Simulation summary

* gaseous Ga(OiPr)2, name: diisopropoxogallium: ωB97M-V//ωB97X-D3(BJ) Ga 4s share of the extra electron's orbital in the relaxed anion 43 %, O 2p share of the extra electron's orbital in the relaxed anion 23 %, Ga 4p share of the extra electron's orbital in the relaxed anion 23 %, share of the extra electron's orbital in the relaxed anion that lies outside the free atoms' occupied shells 4 %, root-mean-square radius of the extra electron's orbital in the relaxed anion 1.9 Å
* gaseous Ga(NCO)2, name: bis(isocyanato)gallium: ωB97M-V//ωB97X-D3(BJ) Ga 4s share of the extra electron's orbital in the relaxed anion 48 %, Ga 4p share of the extra electron's orbital in the relaxed anion 17 %, N 2p share of the extra electron's orbital in the relaxed anion 16 %, O 2p share of the extra electron's orbital in the relaxed anion 8 %, root-mean-square radius of the extra electron's orbital in the relaxed anion 2.1 Å